Calculated properties

Within HSE06, an In-for-Mg substitution in MgLaSn (space group P63/mmc, #194) (sublattice concentration 1/12) is found to have an average DOS within approximately ±0.4 eV of the Fermi level of 0.427 states/eV per atom.

A Co-for-Ir substitution in IrRh (space group R-3m, #166) (sublattice concentration 1/16) was studied in r2SCAN+rVV10, where its average DOS within approximately ±0.4 eV of the Fermi level equals 1.091 states/eV per atom, its spin polarization P close to the Fermi level equals -1.93 % and its maximum local spin moment equals 2.050 μ_B.